DFT results

graphite (carbon) (No. 194), dilute Ru impurity; r²SCAN+rVV10 (remark: it replaces C); heat of solution with respect to the pure elemental solute 5.31 eV; ΔH_sol at saturation 5.31 eV; relaxation volume ΔV_rel 5.5 Å³ per solute atom
BaS3 (P21212), (111) surface, ending in S over BaS, from the bulk band edges; HSE06 hybrid DFT; CBM depth below vacuum 3.1 eV
C₂₆H₂₀N₄O₁₈Tb₂(001) surface (No. 2), top layer O (out of HO), then HN (out of H₂N), H (out of H₂N), C, C, H (out of HO) and C; r²SCAN+rVV10 (remark: 4f levels left out); theoretical electronic band gap of the surface 2.37 eV
zinc-blende gallium antimonide, Bᵢ migration, q = +1; HSE06 hybrid DFT; three-dimensional diffusion barrier 0.90 eV
Ga₄Sb₃As (No. 215), substitutional Mg impurity at the Ga site; HSE06 hybrid DFT; (0/-) charge transition level above the VBM 0.02 eV; (0/-) charge transition level below the CBM 0.45 eV
Mo₃Ge₀.₂₅Ga₀.₇₅ (No. 223), disordered solid solution; r2SCAN meta-GGA; mixing energy -3.6 meV/atom; symmetric Margules parameter W -0.078 eV per shared site; density ρ 9.88 g/cm3; volume in excess of the Vegard's law prediction 0.0 %
Tb₂BiO₂(103) surface (No. 139), top layer O, then Tb₂Bi; r2SCAN meta-GGA; mean in-plane tensile surface stress 1.8 N/m
PrAuSb₂(112) surface (No. 129), top layer Sb, then Pr₂Au₂Sb₂; r²SCAN+rVV10; outward displacement of the outermost Sb atoms relative to the slab centre 0.23 Å
VₓNb₁₋ₓPt₂ (x = 0.75) (No. 71), disordered solid solution; r2SCAN meta-GGA; mean atomic volume 15 A^3/atom
chalcopyrite Ga₂AsP, substitutional O impurity at the P site; DD-RSH-CAM; (+/0) charge transition level above the VBM 1.17 eV; (+/0) charge transition level below the CBM 0.96 eV; (0/-) charge transition level above the VBM 1.57 eV; (0/-) charge transition level below the CBM 0.56 eV
niobium trisulfide-I (No. 2), substitutional Br impurity at the S site, site 2i at 0.04 0.13 0.84; r²SCAN+rVV10 with HSE06 band edges; (+/-) charge transition level above the VBM 0.59 eV; (+/-) charge transition level below the CBM 0.50 eV
hexagonal GaTe (P63/mmc), Ga vacancy, in the growth that favours it most; r²SCAN+rVV10 with HSE06 band edges (remark: further charges may be stable); energy of defect formation with the Fermi level at the gap centre 1.17 eV
Ba₃OS₂(10-13) surface (No. 164), top layer half a plane of O, then Ba; r²SCAN+rVV10; energy of occupied surface states above the valence band maximum 0.20 eV; mean in-plane tensile surface stress 0.1 N/m
Cu₂CdGeTeSe₃ (No. 8), substitutional F impurity at the Te site; r²SCAN+rVV10 with HSE06 band edges; (+/-) charge transition level above the VBM 0.57 eV; (+/-) charge transition level below the CBM 0.22 eV
CsAgO (I4/mmm), (110) surface, ending in 2 Cs over AgO2; r²SCAN+rVV10; mean in-plane tensile surface stress 0.6 N/m
Cu2InAlSeS3 (P1), (10-1) surface, ending in Cu over Se, from the bulk band edges; HSE06 hybrid DFT; ionization energy 6.0 eV